Calculated properties

TiMo₃ in Cmmm
functional: hybrid DFT (HSE06)
near-Fermi-level density of states (DOS, window half-width ≈ 0.2 eV): 0.651 states/eV per atom
average electron speed at the Fermi level: 5.594 10⁵ m/s

ScRhGe in P6̄2m
functional: TM
remark: doubtful: it includes the strain energy of another functional's geometry
E_f: -1.05 eV atom⁻¹

Sr₂CuNi₃Sb₄ in C222, Co_Ni (5-fold site), 1 in 9
functional: DFT (PBEsol)
lattice parameter a: 6.322 Å
b-axis lattice constant: 6.325 Å
c: 10.18 Å
average nearest-neighbor distance at the 5-coordinate dopant site: 2.508 Å
atomic volume change ΔΩ/Ω_0: -0.244 %

MgPb7Se7S in Cm
functional: PET-OMAD-S (machine-learned potential)
aggregate shear-wave velocity V_S: 1.715 km/s
Debye temperature from elastic constants: 189.8 K

KLi₂Sb, (010)-oriented slab, about 14 Å thick (on the ordered crystal's own axes)
functional: hybrid DFT (HSE06)
calculated minimum vertical band gap: 1.597 eV

Sr₃CoC₃N₃ in P6₃/m, (0001) surface plane, 8.0 Å film
functional: r²SCAN+rVV10
E_vac − E_CBM: 1.75 eV

Bi₂Pd in Pa3̄
functional: HSE12
near-Fermi-level density of states (DOS, window half-width ≈ 0.4 eV): 0.352 states/eV per atom

MgYAg₂ in P4/mmm
functional: DFT (PBEsol)
volume: 20.5 A^3/atom

In3Te4 in R-3m, Ga substituting for In (site 1 of 2), 1 in 12
functional: rVV10
ΔE_sub: 0.23 eV

KLi₂AcBi₂ in P3̄m1, (112̄0) surface plane, 4.9 Å film
functional: HSEsol
calculated band gap: 1.28 eV

Sc₃Ir₃Ge₂Si in P31m, Pd_Ir, 1 in 9
functional: hybrid DFT (HSE06)
near-Fermi-level density of states (DOS, window half-width ≈ 0.4 eV): 0.234 states/eV per atom

NbW2MoTe8 in P3m1, Sc substituting for W (site 1 of 2), 1 in 6
functional: hybrid DFT (HSE06)
near-Fermi-level density of states (DOS, window half-width ≈ 0.4 eV): 0.340 states/eV per atom

Ta₂Ru in I4/mmm, (001) surface plane, 9.7 Å film
functional: DFT (PBEsol)
near-Fermi-level density of states (DOS, window half-width ≈ 0.2 eV): 1.352 states/eV per atom

antifluorite Mg₂Si
functional: DFT (r2SCAN)
lattice parameter a: 6.338 Å
measured: a = 6.351 Å (β, cubic, precipitate phase in Al-Mg-Si alloys)

HfTaSSe₃ in P3m1, neutral Ta_Hf, 24-atom cell, from the pure elements
functional: mBEEF
remark: doubtful: it includes the strain energy of another functional's geometry
defect formation energy: 1.94 eV

Heusler TiCo₂Al in Fm3̄m, Pb_Al, 1 in 8
functional: r²SCAN+rVV10
near-Fermi-level density of states (DOS, window half-width ≈ 0.4 eV): 0.334 states/eV per atom
electron spin polarization in an energy window around E_F: 80.14 %
total spin magnetic moment of the cell: 9.002 μ_B
max. atomic spin moment m_s: 0.995 μ_B

Fe₃Pd₂Pt₂Ni₂ in Cm
functional: EAM (force field)
volume: 12.6 A^3/atom

InBiTe₂ in R3m, (112̄0) surface plane, 8.8 Å film
functional: hybrid DFT (HSE06)
E_vac − E_CBM: 3.51 eV

Ba₂PtAl₂ in R3̄m, (112̄0) surface plane, 6.4 Å film
functional: DFT (LDA)
near-Fermi-level density of states (DOS, window half-width ≈ 0.2 eV): 0.838 states/eV per atom

Li₂IrCl₆ in R3̄, two-dimensional (2D) nanosheet, 1 layer
functional: PBEsol+SOC
max. atomic spin moment m_s: 0.200 μ_B
maximum on-site orbital magnetic moment (absolute value): 0.344 μ_B

Sr₂CaPd₃Sb₄ in C222, In_Pd (8-fold site), 1 in 9
functional: MACE-MPA-0 (machine-learned potential)
ΔE_sub: 0.42 eV

HfMoCN in P31m, Bi_Mo (3-fold site), 1 in 9
functional: r²SCAN+SOC
remark: doubtful: it includes the strain energy of another functional's geometry
ΔE_sub: 2.59 eV

AuSn in Pnma, (100) surface plane, 8.7 Å film
functional: DFT (r2SCAN)
E_surf: 0.66 J/m²

In₄Sn₄Bi₃Sb in P4̄3m
functional: DFT (r2SCAN)
D_calc: 6.986 g/cm^3
⟨d_NN⟩: 3.168 Å
lattice parameter a: 7.368 Å
mean Bi–neighbor distance (4 nearest neighbors): 3.214 Å
mean Sb–neighbor distance (4 nearest neighbors): 3.122 Å

AgCu₄F₈ in C2/m, neutral V_Cu (site 2 of 2), 26-atom cell
functional: hybrid DFT (HSE06)
total spin magnetic moment of the cell: 7 μ_B
max. atomic spin moment m_s: 0.844 μ_B

PtNi3Si4 in P21/m
functional: SevenNet-0 (machine-learned potential)
volume: 13.0 A^3/atom

V₂NbTa₂C₅ in R3̄m
functional: OFR2
remark: doubtful: the cells may differ in a second way, such as a distortion that only some of them made, so their differences needn't come from the stated change
near-Fermi-level density of states (DOS, window half-width ≈ 0.4 eV): 0.429 states/eV per atom

Nb2Co3Cu in Ama2
functional: DFT (r2SCAN)
net spin moment: 1.00 Bohr magnetons per atom

Pd₂NiSn₄ in R3̄m
functional: DFT (LDA)
remark: doubtful: it includes the strain energy of another functional's geometry
E_f: -0.32 eV atom⁻¹

Hf₃Ir₃Co₃Al₂In in Imm2
functional: HISS
net spin moment: 0.25 Bohr magnetons per atom

ScCo2Sn in P4/mmm
functional: r²SCAN+rVV10
net spin moment: 0.25 Bohr magnetons per atom
measured: ScCo2Sn (Fm-3m): saturation moment per atom 0.255 μB (at 4.2 or 5 K)

wurtzite-derived Mg₂SbN₃ in Cmc2₁
functional: PBEsol+D3(BJ)
remark: doubtful: it includes the strain energy of another functional's geometry
E_f: -0.61 eV atom⁻¹